- cochromite (CoCr$_{2}$O$_{4}$): PBE+U formation energy -2.1 eV/atom; vs experimental value: formation enthalpy -1437.5 kJ/mol, or -2.1284 eV/atom (298.15 K)
- Hf3Mn in P4/mmm: PET-OMat-S (machine-learned potential) bulk modulus 113 GPa
- Be$_{5}$Fe$_{2}$Al$_{4}$ in #12: DFT (PBE) density of states within about 0.4 eV of the Fermi level 0.379 states/eV per atom
- Na$_{2}$CuBr$_{3}$ in #164: r2SCAN+D3(BJ) mean electron effective mass 0.30 m_e
- ordered SiAs$_{0.5}$P$_{0.5}$, 2D sheet, under an in-plane biaxial strain of +1%: DFT (PBE) energy relative to the unstrained cell 1.786 meV/atom, mean in-plane stress, positive in tension 0.942 N/m
- Ag$_{6}$InSn in #123, -1% [001] uniaxial strain: DFT (PBEsol) density of states within about 0.2 eV of the Fermi level 0.304 states/eV per atom, energy relative to the unstrained cell 0.218 meV/atom, uniaxial stress, positive in tension -0.432 GPa
- Nd$_{2}$NiGa$_{12}$ in #125: DFT (PBE) lattice constant a 6.071 Å, lattice constant c 15.53 Å
- In2CuSn in Pm: DFT (PBEsol) lattice constant a 3.166 Å, lattice constant b 3.166 Å, lattice constant c 8.604 Å, density 7.931 g/cm³, mean distance to the nearest neighbour 2.906 Å, β of the conventional cell 90.04 °
- LiMn$_{2}$Te$_{4}$ in #227: rSCAN net magnetic moment 1.0 μB/atom
- ScGa$_{2}$Al$_{2}$N$_{5}$ in #1: DFT (PBEsol) (remark: doubtful: it includes the strain energy of another functional's geometry) energy relative to the C2/m order 10.22 meV/atom
- Ga$_{8}$P$_{3}$NAs$_{4}$ in #160, -0.75% (0001) biaxial strain: DFT (PBE) (remark: doubtful: it includes the strain energy of another functional's geometry) energy relative to the unstrained cell 6.277 meV/atom
- HfTi3O8 in P2, +1% biaxial strain in the (001) plane: r2SCAN meta-GGA longest distance from O to its first shell of neighbours 2.169 Å, strain normal to the (001) plane -0.841 %
- carobbiite (KF), +2% [001] uniaxial strain: r2SCAN+D3(BJ)-ATM calculated smallest direct gap 6.896 eV; vs experimental value: unstrained KF (Fm-3m): band gap 10.8 eV
- NaNbCl$_{6}$, 2D sheet, under an in-plane biaxial strain of +1.5%: DFT (PBEsol) (remark: without LO-TO splitting) highest zone-center phonon frequency 408 cm-1
- Sc$_{2}$Ge$_{2}$Se$_{5}$ in #164: DFT-LDA hole mass (harmonic mean over directions) 0.660 m_e
- Rb2TlFeF6 in Fm-3m: PBE+U net magnetic moment 0.0 μB/atom
- ordered Sn$_{0.125}$Si$_{0.375}$Ge$_{0.5}$ in #215: DFT (PBE) calculated smallest direct gap 0.258 eV
- tetragonal Cu$_{2}$S: HSE06 hybrid DFT calculated band gap 1.7 eV; vs experimental value: Cu2S (P21/c): band gap 1.2 eV (p-type)
- B2 RhAl in Pm-3m: DFT (PBE) bulk modulus 193 GPa
- Mg$_{2}$CdZn$_{2}$O$_{5}$ in #44: MACE-MPA-0 (machine-learned potential) (remark: without LO-TO splitting) highest zone-center phonon frequency 563 cm-1
- PbCdSe$_{2}$ in #166, at a pressure of 1 GPa: HSE06@PBE calculated smallest direct gap 1.223 eV
- In2ClI in Amm2, +1.2% biaxial strain in the (001) plane: LDA (VWN) hole mass (harmonic mean over directions) 0.344 m_e
- SnGeBi$_{2}$Te$_{5}$ in #1, P1-type order, 44% pairs of dissimilar atoms: DFT (PBEsol) formation energy -0.2 eV/atom
- GeSi$_{5}$ in #119: DFT-LDA (remark: without LO-TO splitting) highest zone-center phonon frequency 506 cm-1
- AgCuBr$_{2}$ in #115: vdW-DF-cx formation energy -0.4 eV/atom
- CdAlS$_{2}$Cl in #10, at a pressure of 4.5 GPa: DFT-LDA calculated band gap 1.4 eV
- ScFeCl$_{6}$, 2D sheet, under an in-plane biaxial strain of +2%: MACE-MPA-0 (machine-learned potential) energy relative to the unstrained cell 3.108 meV/atom, mean in-plane stress, positive in tension 0.553 N/m
- Cs$_{2}$CdSeSO$_{6}$ in #160: r2SCAN meta-GGA lattice constant a 5.760 Å, lattice constant c 21.03 Å, density 4.825 g/cm³, mean distance to the nearest neighbour 1.968 Å
- Hf$_{4}$PtSi$_{3}$ in #6, in the unit cell of Ti$_{4}$PtSi$_{3}$: DFT (PBE) mean distance to the nearest neighbour 2.502 Å, mean distance from the Hf site to its 7 nearest neighbours 2.680 Å
- 2H-PbI2 in P-3m1, -3.6% biaxial strain in the (0001) plane: DFT-LDA hole mass (harmonic mean over directions) 0.593 m_e
- CuO in P42/mmc, +1% biaxial strain in the (001) plane: DFT-LDA lowest optical phonon at the zone centre (negative if imaginary) 182.4 cm⁻¹
- Ca3SnO in Pm-3m, on the lattice of Sr3SnO: MACE-MPA-0 (machine-learned potential) shear modulus (Hill average) 26.02 GPa, Young's modulus (Hill average) 57.43 GPa, elastic constant C11 46.05 GPa, elastic constant C12 13.21 GPa, elastic constant C44 35.42 GPa, Poisson's ratio (Hill average) 0.104